Calculated properties

Rh3SnH (rhodium tin hydride) (Pm-3m) by r2SCAN → L* 84, CIELAB a* -3, CIE b* 4, C*ab 5
CoZn3 (P63/mmc) by r2SCAN → L* 80, CIELAB a* 2, CIE b* 9, C*ab 9
Pd8Ge2Sb (C2/m) by r2SCAN → L* 79, CIELAB a* -1, CIE b* 6, C*ab 6
Ca3Cu9Al2 intermetallic (Immm) by r2SCAN → L* 83, CIELAB a* 4, CIE b* 5, C*ab 7
TiAuSi2 (titanium gold silicide) (Cmcm) by r2SCAN → L* 80, CIELAB a* -3, CIE b* 1, C*ab 3
YbMnSb2 (P4/nmm) by r2SCAN → L* 70, CIELAB a* 8, CIE b* 0.00, C*ab 8
Y2MgNi2 intermetallic (P4/mbm) by r2SCAN → L* 81, CIELAB a* 3, CIE b* 0.00, C*ab 3
Sm2MgGe2 (samarium magnesium germanide) (P4/mbm) by r2SCAN → L* 74, CIELAB a* -1, CIE b* 0.00, C*ab 1
ScAu6Si2 (scandium gold silicide) (P4/mmm) by r2SCAN → L* 78, CIELAB a* 2, CIE b* 0.00, C*ab 2
Ca2Ir5Si4 (calcium iridium silicide) (Fmmm) by r2SCAN → L* 76, CIELAB a* 3, CIE b* 5, C*ab 6
Au2SnTe (gold tin telluride) (P21/m) by r2SCAN+rVV10 → L* 83, CIELAB a* 0.00, CIE b* 4, C*ab 4
TiWMn2 (Fm-3m) by r2SCAN → L* 84, CIELAB a* 0.00, CIE b* 2, C*ab 2
AuSbSe (Cm) by r2SCAN+rVV10 → L* 81, CIELAB a* -1, CIE b* 2, C*ab 2
YMg4Ag5 intermetallic (P4/mmm) by r2SCAN → L* 84, CIELAB a* 1, CIE b* -6, C*ab 6
Nb3Ru5B2 (niobium ruthenium boride) (P4/mbm) by r2SCAN → L* 81, CIELAB a* 0.00, CIE b* -1, C*ab 1
YbNi2H6 (ytterbium nickel hydride) (P6/mmm) by r2SCAN → L* 52, CIELAB a* 4, CIE b* -11, C*ab 12